{"formula": "gas-phase dissociation ZnEt(nPr) → ZnEt + nPr", "xc": "PBE0-D3(BJ)//ωB97X-D3(BJ)", "remark": "not checked against measurements", "dissociation energy at 0 K [eV]": 2.71}
{"formula": "4H-carborundum", "case": "Ti interstitial, 4H polytype, charge 0, spin 1, about Cs symmetry, nucleus: Si with 4 C at 1.80 to 1.98 Å and 1 Ti at 2.20 Å, 2.2 Å from the atom with the most spin", "xc": "r2SCAN on HSE06 geometries", "remark": "the ground state is unsure; the isotropic part lacks core polarization", "A_iso(²⁹Si) [MHz]": 12.4, "²⁹Si anisotropic hyperfine parameter b (with A∥ = a + 2b) [MHz]": -0.88}